At the r2SCAN ΔSCF level, Ga-site Ta (Ta_Ga) in zinc-blende gallium arsenide (F-43m, #216) (charge +2, atom: As with 1 Ta at 2.47 Å and 3 Ga at 2.53 Å, 2.5 Å from the defect) (remark: such values missed their lab check; one k-point can split like atoms by about 0.3 eV; less sure, as charge may have moved towards the hole) shows an As 3d core-level shift relative to the perfect crystal of 0.51 eV and a core-hole screening component of the arsenic 3d XPS chemical shift vs. the defect-free crystal of -0.03 eV.